{"formula": "Ge7Si5", "sg": "P1", "xc": "r2SCAN", "lattice constant a [Å]": 5.568, "lattice constant b [Å]": 6.819, "lattice constant c [Å]": 7.869}
{"formula": "CrGaS2Br2", "sg": "Pmm2", "case": "Hg substituting for Ga, 25% Hg", "xc": "rev-vdW-DF2", "lattice constant a [Å]": 3.604, "lattice constant b [Å]": 4.747, "lattice constant c [Å]": 8.219, "mean distance from the doped site to its 6 nearest neighbours [Å]": 2.738, "change in volume per atom [%]": 3.166}